Simulation summary

compound	space group	system	method	remark	result
bare monoclinic HfO2(001)	-	surface Hf atom (bonded to 6 O; 0.9 Å below the adsorbate-free surface's top heavy atom) beside intact adsorbed Ru(EtCp)2, coverage 0.95 per nm²	r²SCAN on r²SCAN+rVV10 geometries	the surface is metastable, as it has a lower form; partly dissociated, with a bond stretched by over 18%; a bond of the surface opens	Bader charge of Hf (ground state) 2.65 e
an extra Hf atom in amorphous W2C	-	relaxed from the largest voids, mean over sites	r2SCAN meta-GGA	a learned potential made the glass	Bader charge of Hf (at rest) 1.71 e; Bader volume of Hf (at rest) 12.1 Å³; magnetic moment of Hf (at rest) 0 μB; distance from Hf to its nearest atom (at rest) 2.19 Å
uncovered (100) face of Si0.5Ge0.5, reconstructed into asymmetric dimers with primitive (2×2) periodicity	-	Hf atom (bonded to 4 N, and to 2 Ge of the surface) of intact adsorbed Hf(NMe2)4, coverage = 0.82/nm2	r²SCAN on r²SCAN+rVV10 geometries	one random arrangement of the alloy; a bond of the surface opens; less sure, as electrons probably drifted into a level that the hole pulls down	Bader charge of Hf (with the core hole, counting its charge) 2.05 e; adsorbate's gain of Bader electrons with the core hole (which overstates the charge transfer) 0.62
HfZrO4 (hafnium zirconate)	Pc, #7	C_O–Ta_Hf complex, polar orthorhombic, layer-by-layer Hf/Zr ordering on (001), defect charge -3, O site (nearest neighbors: 2 Hf at 2.13–2.25 Å, 2 Zr at 2.13–2.26 Å)	r2SCAN meta-GGA	-	Bader charge of Hf (one atom 3.8 Å from the defect's centre) 2.64 e; Bader charge of Zr (one atom 4.2 Å from the defect's centre) 2.64 e; Bader charge of O (one atom 4.4 Å from the defect's centre) -1.33 e